Simulation summary

r²SCAN+U gives monoclinic LaCrSbO$_6$ (space group Cc) a rms displacement at 298 K (Sb, a) of 0.062 Å, a rms displacement at 298 K (Sb, b) of 0.063 Å, a rms displacement at 298 K (Sb, c) of 0.074 Å, a rms displacement at 298 K (O, a) of 0.088 Å, a rms displacement at 298 K (O, b) of 0.089 Å and a rms displacement at 298 K (O, c) of 0.091 Å.
DFT (r2SCAN) gives NdBi2O4I (space group P4/mmm) a rms displacement at 298 K (I, c) of 0.131 Å and a rms displacement at 298 K (I, perpendicular to c) of 0.114 Å.